r2SCAN+rVV10 gives F/Al(111) with 21.8 F atoms nm⁻² adsorbed on the originally clean surface (0.83 nm² slab cell) (remark: a rebuilt layer, which a real surface needn't reach; from a provisional projection) a mean F-Al ICOHP (added F bonded to 2 Al) of -4.99 eV and a mean F-Al bond order ICOBI (added F bonded to 2 Al) of 0.37.